First-principles data

thermal atomic layer deposition of WSi₂ from W(CH₃)₆ followed by SiH₂Cl₂ on the Si-terminated (112) surface of tetragonal WSi₂, doses: 10 Pa for 2 s then 100 Pa for 10 s, with 5 s purges by a mean-field microkinetic model on rev-vdW-DF2 (worse than guessing on published processes) (remark: this model missed its lab check; growth from the precursor alone may be false; the model has no sink for the precursor's carbon, so any that stays limits growth; some by-products' volatility is assumed; saturation is unsure, as dense layers rebuild the surface; no growth of WSi2, with solid C favoured; that may be false, as this functional puts deposition too far uphill; not yet steady) => net number of Si atoms deposited per unit area per cycle at 200 °C 0.0051 atoms/nm², net number of W atoms deposited per unit area per cycle at 200 °C 0.00 atoms/nm²
thermally driven atomic layer deposition of TiSi₂ on TiSi₂(111) (C54 phase, Si termination) with the TiCl₄ half-cycle followed by the SiH₃CH₃ half-cycle, doses: 10 Pa for 2 s then 100 Pa for 10 s, with 5 s purges by a mean-field microkinetic model on r2SCAN+rVV10//rev-vdW-DF2 (worse than guessing on published processes) (remark: this model missed its lab check; saturation is unsure, as dense layers rebuild the surface; no growth of TiSi2, with solid SiC favoured; that may be false, as this functional puts deposition too far uphill) => net number of Si atoms deposited per unit area per cycle at 100 °C 0.00 atoms/nm², net number of Ti atoms deposited per unit area per cycle at 100 °C 0.00 atoms/nm²
TaSi₂ film grown by thermal ALD from sequential TaBr₅ and SiH₃N(CH₃)₂ exposures, in that order, on Si-terminated TaSi₂(10-12), doses: 10 Pa for 2 s then 100 Pa for 10 s, with 5 s purges by a mean-field microkinetic model on rev-vdW-DF2 (worse than guessing on published processes) (remark: this model missed its lab check; some by-products' volatility is assumed; saturation is unsure, as dense layers rebuild the surface; self-limited growth, with solid C favoured; the amount may depend on the film's assumed reach) => net number of Si atoms deposited per unit area per cycle at 400 °C 4.0 atoms/nm², net number of Ta atoms deposited per unit area per cycle at 400 °C 2.0 atoms/nm²
TiSi growth by thermal ALD from sequential pulses of TiBr₄ and Si₃H₈ on Si-terminated TiSi(210) (indexed with b < c < a), doses: 10 Pa for 2 s then 100 Pa for 10 s, with 5 s purges by a mean-field microkinetic model on RPBE//rev-vdW-DF2 (worse than guessing on published processes) (remark: this model missed its lab check; no growth of TiSi; that may be false, as this functional puts deposition too far uphill) => net number of Si atoms deposited per unit area per cycle at 100 °C 0.00 atoms/nm², net number of Ti atoms deposited per unit area per cycle at 100 °C 0.00 atoms/nm², net number of Si atoms deposited per unit area per cycle at 200 °C 0.00 atoms/nm², net number of Ti atoms deposited per unit area per cycle at 200 °C 0.00 atoms/nm², net number of Si atoms deposited per unit area per cycle at 300 °C 0.00 atoms/nm², net number of Ti atoms deposited per unit area per cycle at 300 °C 0.00 atoms/nm²